## In$_2$SeS$_4$ in C2/m
MS-PBEl results
theoretical band-gap energy: 1.3 eV

## Ti5MnPt6 in Immm, (001) surface, 11.8 Å film
DFT-r2SCAN results
remark: doubtful
surface energy σ: 2.2 J/m^2

## In2AsBi in I-42d, Cd substituting for In, 1 in 16
DFT-r2SCAN results
remark: doubtful: the moment doesn't fit the electron count, so bands are partly filled on this k-mesh
total magnetization of the cell: 0.503 μB
maximum local spin moment: 0.051 μB

## β-Nb2C in P-31m, La substituting for Nb, 16.7% La
DFT-r2SCAN results
average DOS within approximately ±0.4 eV of the Fermi level: 0.595 states/eV per atom